Computed values

orthorhombic Au1 Gd2 Ge1 (space group No. 38)
functional: DFT (r2SCAN)
incompressibility: 82 GPa

trigonal Ba24 Hf5 Mo1 O36 (space group No. 147)
functional: DFT (r2SCAN)
incompressibility: 84 GPa

Ag5TlIn7 (space group Imm2)
functional: DFT (r2SCAN)
incompressibility: 60 GPa

orthorhombic Nb4 Si1 Te4 (space group No. 55)
functional: r2SCAN+rVV10
incompressibility: 30 GPa

antiperovskite La3InN (space group Pm-3m)
functional: r2SCAN+rVV10
incompressibility: 71 GPa

InGaO3 (space group R-3)
functional: DFT (r2SCAN)
incompressibility: 202 GPa

TiVMo2 (space group Fm-3m)
functional: DFT (r2SCAN)
incompressibility: 207 GPa

hexagonal B2 Ru3 Y1 (space group No. 191)
functional: r2SCAN+rVV10
incompressibility: 241 GPa